Computed values

crystal & functional & distance to the nearest Ag atom (at its lowest site) [Å] & height above the clean surface's outermost atom (at its lowest site) [Å] & Bader charge (at its lowest site) [e] & magnitude of its Hirshfeld spin moment (at its lowest site) [μB] & energy in the hcp hollow less that in the fcc hollow [eV] \\
\hline
a single Na adatom on Ag(111) & r2SCAN+rVV10 & 2.99 & 2.45 & 0.82 & 0.00 & 0.000 \\